alpha-quartz SiO2 (P3221), As on Si's site next to F on O's site, charge +1, spin 1/2, about C1 symmetry, nucleus: O with 2 Si at 1.64 Å, 2.59 Å from the atom with the most spin
functional: DFT-HSE06
remark: this charge is never the stable one
¹⁷O Fermi contact term: -81.4 MHz
b(¹⁷O) in A∥ = a + 2b: -17.8 MHz
Voronoi spin population of the atom: 0.115 electrons
integrated s spin density inside the atomic PAW sphere: 0.010 electrons
p contribution to the site's PAW-sphere spin magnetisation: 0.087 electrons

monoclinic HfO2 (P21/c), F on O's site next to a vacancy of O, charge -2, spin 1/2, on the O site with 4 Hf at a mean 2.20 Å and the O site with 3 Hf at a mean 2.08 Å, about C1 symmetry, nucleus: O with 4 Hf at 2.08 to 2.26 Å, 2.13 Å from the atom with the most spin
functional: DD-PBE0 on HSE06 geometries
¹⁷O Fermi contact term: -6.15 MHz
b(¹⁷O) in A∥ = a + 2b: -5.48 MHz
¹⁷O quadrupolar coupling constant CQ: -0.97 MHz
Voronoi spin population of the atom: 0.074 electrons